First-principles data

When monoclinic CuNbO3 (C2/m, #12) (+4.5% [100] uniaxial strain) is calculated with HSE06, the calculated energy band gap is 2.33 eV. In experiments on unstrained CuNbO3 (C2/m), the band gap is 2.0 eV (approximate value).
When tetragonal BaRhIrSn2 (P4/nmm, #129) is calculated with HSE06, the calculated energy band gap is 0.00 eV.
We ran optB86b-vdW on CO2 (Cmce) (at 1 GPa) and found that its calculated energy band gap is 6.55 eV.
When tetragonal Ba3Sc2Cr2As2O5 (I4/mmm, #139) is calculated with HSE06, the calculated energy band gap is 0.00 eV.
We ran B1WC on trigonal ZrAs2O6F2 (P-3m1, #164) and found that its calculated energy band gap is 5.62 eV.
When orthorhombic Sc2Hf6AsP3 (Amm2, #38) is calculated with TM, the calculated energy band gap is 0.00 eV.
When monoclinic La2YIn3S6 (C2/m, #12) is calculated with HSE06, the calculated energy band gap is 1.96 eV.
We ran HSE06 on rhombohedral RbYIn2Br6 (R3, #146) ((10-10) plane strained biaxially by +1.6%) and found that its calculated energy band gap is 4.10 eV.
When tetragonal Ni2AuZn (P4/mmm, #123) is calculated with MVS, the calculated energy band gap is 0.00 eV.
We ran r2SCAN on monoclinic Ba3SrMg2Si4O14 (Cm, #8) (+1% [010] uniaxial strain) and found that its calculated energy band gap is 5.16 eV.
We ran LDA on C3H6N8 (P-1) (+1% biaxial strain in the (001) plane) and found that its calculated energy band gap is 4.04 eV.
When monoclinic YbIn2O4 (C2/m, #12) ([0001], [1-100] shear strain component = +4.5%) is calculated with HSE06 (remark: 4f levels left out), the calculated energy band gap is 1.91 eV.